r²SCAN run on Sr2GeS3 (space group #15), keeping the Sr2SnS3 lattice finished: average electron effective mass = 0.77 m_0
optB88-vdW run on NbW3Se5Te3 (space group P3m1), -1.5% uniaxial strain along [0001] finished: DOS within ~0.4 eV of EF = 0.256 states/eV per atom
GGA-PBEsol run on GdNiMg4Ge2 (space group R-3m) finished: net magnetic moment μ = 0.9 μB per atom
LDA (VWN) run on HfZrO4 (space group Pm) finished: calculated energy band gap = 3.5 eV
r²SCAN run on Ga3AlAs3Sb (space group #160) finished: heat of formation = -0.4 eV/atom
r²SCAN run on LaIn3 (space group Pm-3m) finished: heat of formation = -0.6 eV/atom; vs experimental value: formation enthalpy = -49.94 kcal/mol (AuCu3 type, 298 K, DTA)
r²SCAN run on CuGe2As3 (space group #9) finished: heat of formation = -0.1 eV/atom
GGA-PBEsol run on ScPt2Cd (space group #225) finished: DOS within ~0.2 eV of EF = 0.476 states/eV per atom, ⟨vF⟩ = 7.431 10⁵ m/s
BLYP run on α-NiMoO4 finished: net magnetic moment μ = 0.3 μB per atom
MACE-MPA-0 (machine-learned potential) run on Zr4CN (space group #119) finished: heat of formation = -0.9 eV/atom
MS-PBEl run on ordered Hf3Ge0.5Si0.5 (space group #200) finished: cell volume per atom = 19 A^3/atom
r²SCAN run on CsTl2NbS4 (space group #121) finished: cell volume per atom = 32 A^3/atom
r²SCAN run on AuCuZn2 (space group Pmmn), -1.6% biaxial strain in the (001) plane finished: maximum distance from Zn to its first-shell neighbors = 2.792 Å
r²SCAN+D3(BJ)-ATM run on ZrMoSi2C4 (space group #156), ordered P3m1 structure with 20% unlike-atom pairs (remark: doubtful: the average over energy may be far from the value at the Fermi level itself, and can even change the other way) finished: DOS within ~0.4 eV of EF = 0.320 states/eV per atom
r²SCAN+rVV10 run on GaB2N2As (space group Fmm2) finished: cell volume per atom = 12 A^3/atom
r²SCAN run on Nb2Ni3 (space group #139) finished: density = 8.883 g cm⁻³, average nearest-neighbour interatomic distance = 2.590 Å, cell length a = 3.143 Å, cell parameter along the c axis = 13.70 Å, ⟨d⟩ from the Ni site to its 14 NNs = 2.774 Å
GGA-PBEsol run on hexagonal La2O2S (space group P-3m1), +3% biaxial strain in the (0001) plane finished: elastic strain energy = 18.64 meV per atom, average in-plane stress (tensile positive) = 4.909 GPa
DFT-LDA run on Cd2HgS2Se (space group #44) (remark: doubtful: it includes the strain energy of another functional's geometry) finished: heat of formation = -0.5 eV/atom
PBE+U run on Mn2Co2Nb2O9 (space group P1) finished: cell length a = 5.316 Å, unit-cell parameter b = 5.320 Å, cell parameter along the c axis = 14.27 Å
GGA-PBEsol run on Ba4Ge3O10 (space group #139), keeping the Ba4Sn3O10 lattice finished: DOS within ~0.4 eV of EF = 0.298 states/eV per atom
HSE run on Co2AlSn2 (space group #164) finished: cell volume per atom = 16 A^3/atom
GGA-PBEsol run on CrPt9Au2 (space group P4/mmm) finished: calculated energy band gap = 0.0 eV
r²SCAN run on TiMo2 (space group #194) finished: density = 7.907 g cm⁻³, average nearest-neighbour interatomic distance = 2.718 Å, cell length a = 5.266 Å, cell parameter along the c axis = 8.387 Å, Mo-site bond distance averaged over the first neighbor shell = 2.805 Å
HISS run on CrPt2Cd (space group #123) finished: DOS within ~0.4 eV of EF = 0.488 states/eV per atom, largest atomic spin magnetic moment = 3.547 Bohr magnetons